Calculated properties

r²SCAN+rVV10 predicts that the reaction O-AlMe(OiPr)* + NH2 → O-AlMe(OCMe2)* + NH3 (hydrogen abstraction by a radical; following O-H* + AlMe2(OiPr) → O-AlMe(OiPr)* + CH4; the grafted Al is bonded to one O and one OH of the surface) on α-cristobalite SiO<sub>2</sub>(101) surface with 4.9 single silanol groups/nm² (1.63 nm² cell) has an energy of the slab's highest occupied state with respect to vacuum prior to reaction of -6.75 eV and a vacuum-aligned lowest empty level of the slab before the surface reaction of -1.47 eV.
r²SCAN+rVV10 predicts that interstitial oxygen close to the interface of a-HfO<sub>2</sub> on 1L MoS<sub>2</sub> (0.4 Å into the monolayer MoS2 from interface 1, bonded to 3 Hf at charge +1, bonded to 3 Hf at charge -2) (remark: one site in one model; shallow levels aren't counted; includes a wider rearrangement of the stack; the defect moves or rebonds away from this site; its depth differs with its charge) has a stable defect charge at E<sub>F</sub> = E<sub>V</sub> of 1L-MoS<sub>2</sub> of 0.00 e and a q<sub>stable</sub> (E<sub>F</sub> = E<sub>CBM</sub> of monolayer MoS<sub>2</sub>) of -2 e.